Simulation summary

| compound | case | theory | S (300 K, doping 1e+18 cm⁻³) [μV/K] | S (300 K, doping 1e+19 cm⁻³) [μV/K] | S (300 K, doping 1e+20 cm⁻³) [μV/K] |
|---|---|---|---|---|---|
| rock-salt LuN | electrons in the conduction band | HSE06 + SOC | -422 | -230 | -78 |